{"formula": "Pca21-phase HfO2 in which Zr fills adjacent cation planes normal to a in turn, on 50% of the cation sites", "case": "stress-free, Hf16Zr16O64 cell, uniform polarization reversal with oxygen crossing the cation planes, through Pbcm", "xc": "r²SCAN+rVV10", "remark": "not checked against measurements", "energy barrier for polarization reversal [meV per formula unit]": 148.1, "ΔE between final and initial polarization states, E_final − E_initial, with dopants kept on their original sites [meV per formula unit]": 0.0, "½ΔP on switching, c-axis component [μC cm⁻²]": 67.2}
{"formula": "AlN (wurtzite), Sc content 8.33% of cation sites", "case": "(0001) film at -3% biaxial strain, one quasi-random Al44Sc4N48 cell, lowest unconstrained path found for polarization reversal in 48 formula units", "xc": "r²SCAN+rVV10", "remark": "not checked against measurements", "energy barrier for polarization reversal [meV per formula unit]": 91.0}
{"formula": "GaN (wurtzite), Sc content 45.8% of cation sites", "case": "stress-free, one quasi-random Ga26Sc22N48 cell, lowest unconstrained path found for polarization reversal in 48 formula units", "xc": "DFT-PBEsol", "remark": "not checked against measurements", "energy barrier for polarization reversal [meV per formula unit]": 64.6}
{"formula": "yttrium- and gallium-doped Pca2_1 Hf0.5Zr0.5O2 with the two dopants on 3.12% and 3.12% of the cation sites respectively and 1.56% of the O sites vacant for charge compensation", "case": "stress-free, one quasi-random Hf15Zr15YGaO63 cell, uniform polarization reversal with oxygen crossing the cation planes, through Pbcm", "xc": "r²SCAN+rVV10", "remark": "not checked against measurements", "energy barrier for polarization reversal [meV per formula unit]": 135.7, "ΔE between final and initial polarization states, E_final − E_initial, with dopants kept on their original sites [meV per formula unit]": 5.4, "½ΔP on switching, c-axis component [μC cm⁻²]": 68.1}
{"formula": "polar orthorhombic (Pca21) ZrO2 with Fe on 18.8% of the cation sites and compensating vacancies on 4.69% of the O sites", "case": "stress-free, one quasi-random Zr26Fe6O61 cell, uniform polarization reversal through the tetragonal structure", "xc": "HSE06 on r²SCAN+rVV10 geometries", "remark": "not checked against measurements; includes an atom's hop to another site; probably an upper bound; an electronic state is unsure", "energy barrier for polarization reversal [meV per formula unit]": 17.1}
{"formula": "polar orthorhombic (Pca21) ZrO2", "case": "(111) film at +1% biaxial strain, uniform polarization reversal with oxygen crossing the cation planes, through Pbcm", "xc": "r²SCAN+rVV10", "remark": "not checked against measurements", "energy barrier for polarization reversal [meV per formula unit]": 141.1, "½ΔP on switching, c-axis component [μC cm⁻²]": 68.1, "Ps (⊥ film plane) [μC cm⁻²]": 39.3}
{"formula": "wz-GaN:Mg,Hf with 25% Mg and 25% Hf as percentages of all cation sites", "case": "stress-free, one quasi-random Ga24Mg12Hf12N48 cell, lowest unconstrained path found for polarization reversal in 48 formula units", "xc": "DFT (LDA)", "remark": "not checked against measurements", "energy barrier for polarization reversal [meV per formula unit]": 67.1}
{"formula": "wurtzite ZnO with Mg on 8.33% of the cation sites", "case": "stress-free, one quasi-random Zn44Mg4O48 cell, lowest unconstrained path found for polarization reversal in 48 formula units", "xc": "DFT-PBEsol", "remark": "not checked against measurements", "energy barrier for polarization reversal [meV per formula unit]": 56.4}
{"formula": "AlN (wurtzite), Gd content 33.3% of cation sites", "case": "(0001) film at -2% biaxial strain, one quasi-random Al32Gd16N48 cell, lowest unconstrained path found for polarization reversal in 48 formula units", "xc": "DFT-PBEsol", "remark": "not checked against measurements", "energy barrier for polarization reversal [meV per formula unit]": 24.6}
{"formula": "polar orthorhombic (Pca21) HfO2 with Si on 6.25% of the cation sites", "case": "stress-free, one quasi-random Hf30Si2O64 cell, uniform polarization reversal through the tetragonal structure", "xc": "DFT-PBEsol", "remark": "not checked against measurements; the tetragonal structure is distorted", "energy barrier for polarization reversal [meV per formula unit]": 36.6, "ΔE between final and initial polarization states, E_final − E_initial, with dopants kept on their original sites [meV per formula unit]": 8.6, "½ΔP on switching, c-axis component [μC cm⁻²]": 43.6}
{"formula": "wz-GaN:Zn,Si with 8.33% Zn and 8.33% Si as percentages of all cation sites", "case": "stress-free, one quasi-random Ga40Zn4Si4N48 cell, lowest unconstrained path found for polarization reversal in 48 formula units", "xc": "DFT (LDA)", "remark": "not checked against measurements", "energy barrier for polarization reversal [meV per formula unit]": 109.5}
{"formula": "wurtzite AlN with Zn on 4.17% of the cation sites and Ta on 2.08% of the cation sites", "case": "stress-free, one quasi-random Al45Zn2TaN48 cell, lowest unconstrained path found for polarization reversal in 48 formula units", "xc": "DFT-PBEsol", "remark": "not checked against measurements", "energy barrier for polarization reversal [meV per formula unit]": 87.8}
{"formula": "wurtzite Al0.75Sc0.25N with Mg on 6.25% of the cation sites and compensating vacancies on 2.08% of the N sites", "case": "stress-free, one quasi-random Al33Sc12Mg3N47 cell, uniform polarization reversal through the layered hexagonal structure", "xc": "DFT-r2SCAN", "remark": "not checked against measurements", "energy barrier for polarization reversal [meV per formula unit]": 99.3, "ΔE between final and initial polarization states, E_final − E_initial, with dopants kept on their original sites [meV per formula unit]": 9.5}
{"formula": "polar orthorhombic (Pca21) ZrO2 with Y on 6.25% of the cation sites, Ga on 6.25% of the cation sites and compensating vacancies on 3.12% of the O sites", "case": "stress-free, one quasi-random Zr28Y2Ga2O62 cell, uniform polarization reversal with oxygen crossing the cation planes, through Pbcm", "xc": "DFT-PBEsol", "remark": "not checked against measurements", "energy barrier for polarization reversal [meV per formula unit]": 135.7, "ΔE between final and initial polarization states, E_final − E_initial, with dopants kept on their original sites [meV per formula unit]": 36.6, "½ΔP on switching, c-axis component [μC cm⁻²]": 77.1}
{"formula": "Ti-alloyed polar Pca2₁ HfO2 with Ti on 6.25% of cation sites", "case": "(111) film at 0% biaxial strain, one quasi-random Hf30Ti2O64 cell, uniform polarization reversal with oxygen crossing the cation planes, through Pbcm", "xc": "r²SCAN+rVV10", "remark": "not checked against measurements", "energy barrier for polarization reversal [meV per formula unit]": 155.5, "ΔE between final and initial polarization states, E_final − E_initial, with dopants kept on their original sites [meV per formula unit]": 0.1, "½ΔP on switching, c-axis component [μC cm⁻²]": 68.9, "Ps (⊥ film plane) [μC cm⁻²]": 40.2}
{"formula": "polar orthorhombic (Pca21) ZrO2 with Sm on 6.25% of the cation sites and compensating vacancies on 1.56% of the O sites", "case": "stress-free, one quasi-random Zr30Sm2O63 cell, uniform polarization reversal with the polar and spacer layers swapping roles", "xc": "DFT-PBEsol", "remark": "not checked against measurements", "energy barrier for polarization reversal [meV per formula unit]": 32.4, "ΔE between final and initial polarization states, E_final − E_initial, with dopants kept on their original sites [meV per formula unit]": 19.1, "½ΔP on switching, c-axis component [μC cm⁻²]": 47.4}